[hybrid DFT (HSE06)] Rh3Ga2Al (P4/mmm), on the lattice of Co3Ga2Al: calculated Eg = 0.0 eV
[DFT-LDA] In3P2As (P-3m1), +1% uniaxial strain along [0001]: calculated Eg = 0.0 eV
[DFT (PBEsol)] Sr₂AuAg (P4/mmm): calculated Eg = 0.0 eV
[HSEsol] CrB-type YGe (Cmcm), +1.6% biaxial strain in the (001) plane, other dimensions held: calculated Eg = 0.0 eV; vs experimental value: unstrained YGe (Cmcm): band gap 0 eV (metallic, no gap)
[r²SCAN+D3(BJ)] ordered Cs₀.₂₅K₀.₇₅Cl (Cmmm): calculated Eg = 5.6 eV
[DFT (PBEsol)] Cd₃IrAu₂ (P4/mmm): calculated Eg = 0.0 eV
[hybrid DFT (HSE06)] LiScPtSn (F-43m), +3% biaxial strain in the (001) plane, other dimensions held: calculated Eg = 0.9 eV
[TPSSh] Ca2SnSe2S (Imm2): calculated Eg = 1.8 eV
[HISS+SOC] NbAu₂ (P6/mmm): calculated Eg = 0.0 eV
[hybrid DFT (HSE06)] Mo₃PdSe₈ (R-3): calculated Eg = 0.0 eV
[RS-DDH] pyrite-type GeN₂, +0.5% biaxial strain in the (001) plane: calculated Eg = 3.7 eV
[hybrid DFT (HSE06)] GaAs, +1% biaxial strain in the (110) plane: calculated Eg = 1.2 eV; vs experimental value: unstrained GaAs (cubic, F-43m): band gap 1.42 eV (direct)
[SCAN] CsNaMg₂As₂ (P4mm): calculated Eg = 1.2 eV
[DFT (r2SCAN)] Ba2IrCu (R3m), -0.75% biaxial strain in the (0001) plane: calculated Eg = 0.0 eV
[DFT (PBEsol)] InAlPAs (P-4m2): calculated Eg = 1.1 eV
[hybrid DFT (HSE06)] zinc-blende CdS (F-43m), +2% biaxial strain in the (111) plane: calculated Eg = 1.9 eV; vs experimental value: unstrained CdS (sphalerite, F-43m): band gap 2.4 eV